{"formula": "CuS2ScSrTe", "sg": "Cmcm", "xc": "r2SCAN", "highest LO frequency of the IR-active modes [cm-1]": 322}
{"formula": "ordered Mg0.5Hg0.5Te", "sg": "P-4m2", "case": "electrons as charge carriers", "xc": "HSE06+SOC", "absolute Seebeck coefficient S(T = 300 K) at doping level N = 1e+18 cm⁻³ [uV/K]": -215, "absolute Seebeck coefficient S(T = 300 K) at doping level N = 1e+19 cm⁻³ [uV/K]": -73, "absolute Seebeck coefficient S(T = 300 K) at doping level N = 1e+20 cm⁻³ [uV/K]": -39}
{"formula": "Ba12FeSi3S20", "sg": "Pm", "case": "at 300 K", "xc": "r2SCAN+rVV10", "a-axis κ_ph within one 100 nm crystallite [W/(m K)]": 0.76, "b-axis lattice thermal conductivity of a single 100 nm grain [W/(m K)]": 0.86, "grain-interior phonon thermal conductivity parallel to c at 100 nm grain size [W/(m K)]": 0.71}
{"formula": "CSb3Zr5", "sg": "P6_3/mcm", "xc": "PBEsol+SOC", "SC gap [meV]": 0.48, "relative spread of SC gap values [%]": 46, "London penetration length [nm]": 120, "superconducting coherence length [nm]": 60, "phonon-enhanced Sommerfeld coefficient [mJ/(K² mol of formula units)]": 24, "electronic density of states N(E_F) for both spin directions [per eV per atom]": 0.70}
{"formula": "AlGeP", "sg": "P3m1", "xc": "r2SCAN", "ε(0)": 11.4}
{"formula": "CsS2Tm", "sg": "R-3m", "case": "electrons as charge carriers", "xc": "HSE06", "absolute Seebeck coefficient S(T = 600 K) at doping level N = 1e+18 cm⁻³ [uV/K]": -595, "absolute Seebeck coefficient S(T = 600 K) at doping level N = 1e+19 cm⁻³ [uV/K]": -398, "absolute Seebeck coefficient S(T = 600 K) at doping level N = 1e+20 cm⁻³ [uV/K]": -208, "absolute Seebeck coefficient S(T = 600 K) at doping level N = 1e+21 cm⁻³ [uV/K]": -67}
{"formula": "AlO6WY", "sg": "P-31c", "case": "at T = 600 K", "xc": "r2SCAN", "lattice thermal conductivity κ_L [W/(m K)]": 3.4, "lattice thermal conductivity κ_l in the absence of isotopic disorder [W/(m K)]": 3.4, "lattice thermal conductivity at a grain size of 100 nm [W/(m K)]": 2.8, "thermal diffusivity α (lattice only) [mm²/s]": 1.1, "heat capacity at constant volume (C_v) [MJ/(m³ K)]": 3.21, "heat-capacity-weighted anharmonic linewidth-to-frequency ratio in percent": 4.5}
{"formula": "α-BaZr(PO4)2", "sg": "C2/m", "case": "holes", "xc": "HSE06+SOC", "absolute Seebeck coefficient S(T = 300 K) at doping level N = 1e+18 cm⁻³ [uV/K]": 721, "absolute Seebeck coefficient S(T = 300 K) at doping level N = 1e+19 cm⁻³ [uV/K]": 522, "absolute Seebeck coefficient S(T = 300 K) at doping level N = 1e+20 cm⁻³ [uV/K]": 324, "absolute Seebeck coefficient S(T = 300 K) at doping level N = 1e+21 cm⁻³ [uV/K]": 130}